Within ωB97X-D3(BJ), gaseous HfCpH3⁻ (doublet, anion of: (cyclopentadienyl)trihydridohafnium) is found to have a smallest H–Hf–H valence angle of 102 degrees and a widest angle at hafnium between two Hf–H bonds of 103 degrees.